Calculated properties

In4AlP5(100) slab (#44), 8.3 Å film
functional: DFT (PBE)
mean NN distance: 2.478 Å
extent of the slab's atomic coordinates along the surface normal: 6.868 Å
shortest interatomic distance: 2.341 Å

Na6O2BrCl (#225)
functional: DFT (PBEsol)
average electron effective mass: 0.32 m₀

aluminum antimonide (AlSb) (#216)
functional: DFT (PBE)
remark: doubtful
static k value: 13.4
measured: static permittivity = 11 (300 K)

CoCu2(0001) slab (#164), 12.7 Å film
functional: DFT (PBE)
workfunction: 4.85 eV

Au3InGa2Sb2 (#25)
functional: PET-OMAD-S (machine-learned potential)
formation energy from the elements: -0.04 eV/atom

In6Te2Se3S (Cm)
functional: PBE+D3(BJ)
mean Se–neighbor distance (3 nearest neighbors): 2.725 Å
mean Te–neighbor distance (3 nearest neighbors): 2.875 Å

HfO2 (P42/nmc), (100) surface, 3.6 Å film
functional: r2SCAN meta-GGA
electron affinity: 1.96 eV
measured: HfO2 (phase not stated): electron affinity = 2.7 eV

cesium hexachloroiridate(IV) (Cs2IrCl6) (#225)
functional: DFT (PBE)
DOS within ~0.2 eV of E_F: 0.744 states/eV per atom
spin polarisation of the electronic states near the Fermi level: -84.70 %
maximum local spin moment: 0.557 Bohr magnetons

InGaAl2O6 (#146), V_Al (q = 0) center (site 2 of 2), 40-atom cell
functional: DFT (PBEsol)
mean outward NN displacement Δr around the defect: 0.200 Å
largest displacement of a host atom: 0.265 Å

TiVCo2Si2(010) slab (#11), 5.4 Å film
functional: DFT-LDA
mean NN distance: 2.278 Å
extent of the slab's atomic coordinates along the surface normal: 3.895 Å
shortest interatomic distance: 2.151 Å

MnCo2Pd (P4mm)
functional: DFT (PBE)
magnetic moment: 1.84 μB/atom

rock-salt calcium telluride(001) slab (#225), 18.9 Å film
functional: r2SCAN meta-GGA
ionization potential (IP): 4.82 eV